Calculated properties

We ran r2SCAN+rVV10 on amorphous SiCN:H (16 at.% Si, 63 at.% C, 7 at.% N and 14 at.% H, mass density 2.438 g cm⁻³) (remark: a learned potential made the glass) and found that its harmonic heat capacity (100 K) is 0.163 J/(g K), its harmonic heat capacity (150 K) is 0.322 J/(g K), its harmonic heat capacity (200 K) is 0.485 J/(g K), its harmonic heat capacity (250 K) is 0.640 J/(g K), its harmonic heat capacity (300 K) is 0.783 J/(g K) and its harmonic heat capacity (400 K) is 1.02 J/(g K).

We ran r2SCAN+rVV10 on amorphous Hf20.7Sr15.5Y3.6O56N4.2 (remark: a learned potential made the glass) and found that its harmonic heat capacity (500 K) is 0.360 J/(g K) and its harmonic heat capacity (600 K) is 0.370 J/(g K).

We ran r2SCAN+rVV10 on amorphous As23In7S70 (remark: a learned potential made the glass) and found that its harmonic heat capacity (500 K) is 0.502 J/(g K) and its harmonic heat capacity (600 K) is 0.508 J/(g K).

When amorphous cobalt-iron-tantalum-niobium (49 at.% Co, 23 at.% Fe, 15 at.% Ta and 13 at.% Nb) is calculated with r2SCAN meta-GGA (remark: a learned potential made the glass; some cells are partly ordered), the harmonic heat capacity (100 K) is 0.185 J/(g K), the harmonic heat capacity (150 K) is 0.239 J/(g K), the harmonic heat capacity (200 K) is 0.265 J/(g K), the harmonic heat capacity (250 K) is 0.279 J/(g K), the harmonic heat capacity (300 K) is 0.287 J/(g K) and the harmonic heat capacity (400 K) is 0.296 J/(g K).